When KSe4S4 (space group I-4) is calculated with HSE, the density of states within about 0.4 eV of the Fermi energy is 0.376 states/eV per atom and the max. Γ phonon freq. (computed cell) is 473.5 1/cm.
We ran HISS on Ag4CuAu3Bi4 (space group I-42m) (on the lattice of Ag4CuAu3Sb4) and found that its density of states within about 0.4 eV of the Fermi energy is 0.240 states/eV per atom.
We ran GGA-PBEsol on Co5PtCu6 (space group P-62m) and found that its density of states within about 0.4 eV of the Fermi energy is 1.028 states/eV per atom, its spin polarization around the Fermi energy is -60.68 %, its VRH shear modulus G is 72.41 GPa, its Hill Young's modulus EH is 193.6 GPa, its max. Γ phonon freq. (computed cell) is 276.9 1/cm and its max. atomic spin moment ms is 1.639 Bohr magnetons.
When Mg4ZnCd3Ga4 (space group P-43m) is calculated with r²SCAN, the density of states within about 0.4 eV of the Fermi energy is 0.335 states/eV per atom.
When ordered LaZnAs0.5P0.5 (space group C2/m) is calculated with DFT-LDA, the density of states within about 0.4 eV of the Fermi energy is 0.412 states/eV per atom.
When Co2AgAl2 (space group C2/m) is calculated with PBEsol+SOC, the density of states within about 0.4 eV of the Fermi energy is 0.814 states/eV per atom, the max. atomic spin moment ms is 1.285 Bohr magnetons and the largest single-atom μ_orb (magnitude) is 0.053 Bohr magnetons.
We ran vdW-DF-cx on ordered Ta3Te1.5S0.5 (space group Amm2) and found that its density of states within about 0.4 eV of the Fermi energy is 0.555 states/eV per atom.
When Pt4S2SeOTe4 (space group Cm) is calculated with DFT-LDA, the density of states within about 0.4 eV of the Fermi energy is 0.298 states/eV per atom.